1. TaWC2 [C2/m], -1.5% biaxial strain in the (001) plane: DFT-PBEsol lattice parameter a 10.15 Å, lattice parameter b 3.057 Å, unit-cell parameter c 5.480 Å, calculated density 15.44 g cm⁻³, mean nearest-neighbor separation 2.140 Å, minimum first-shell coordination distance d_min of W 2.126 Å
2. NbSiC₂ [P6₃mc, hexagonal]: DFT-PBEsol lattice parameter a 3.202 Å, unit-cell parameter c 10.97 Å, calculated density 4.944 g cm⁻³, mean nearest-neighbor separation 1.953 Å, minimum first-shell coordination distance d_min of Nb 2.038 Å, distance from niobium to the furthest atom in its first coordination sphere 2.183 Å
3. Fe₄PtNi₃ [P4/mmm, tetragonal]: DFT-PBEsol lattice parameter a 3.568 Å, unit-cell parameter c 7.198 Å, calculated density 10.77 g cm⁻³, mean nearest-neighbor separation 2.493 Å, minimum first-shell coordination distance d_min of Ni 2.483 Å, distance from nickel to the furthest atom in its first coordination sphere 2.586 Å
4. Pb₂Cd₃S₄Se [Imm2, orthorhombic], (001) plane strained biaxially by -0.75%: DFT-PBEsol lattice parameter a 4.210 Å, lattice parameter b 4.264 Å, unit-cell parameter c 32.20 Å, calculated density 5.509 g cm⁻³, mean nearest-neighbor separation 2.629 Å, minimum first-shell coordination distance d_min of Pb 2.807 Å
5. TmGdNiP₂ [P6₃mc, hexagonal]: PBE+U lattice parameter a 3.949 Å, unit-cell parameter c 14.16 Å
6. GaBi [Pm3̄m, cubic]: DFT (LDA) lattice parameter a 3.623 Å, calculated density 9.730 g cm⁻³, mean nearest-neighbor separation 3.138 Å, shortest interatomic distance involving Bi 3.138 Å
7. Mg5ZnO6 [C2/m], -1% biaxial strain in the (001) plane: DFT-PBE lattice parameter a 9.894 Å, lattice parameter b 2.986 Å, unit-cell parameter c 8.564 Å, calculated density 4.099 g cm⁻³, mean nearest-neighbor separation 2.106 Å, minimum first-shell coordination distance d_min of O 2.095 Å
8. Ti₂Pt₃Se₁₀ [P3̄m1, trigonal], (112̄0) plane strained biaxially by -0.5%: PBE+D3(BJ) lattice parameter a 3.663 Å, unit-cell parameter c 26.25 Å, calculated density 7.976 g cm⁻³, mean nearest-neighbor separation 2.530 Å, minimum first-shell coordination distance d_min of Ti 2.571 Å, distance from titanium to the furthest atom in its first coordination sphere 2.593 Å